Calculated properties

RPBE run on YNiAl2 (space group No. 63), (010) surface plane finished: E_ads(N) from RPBE = -1.49 eV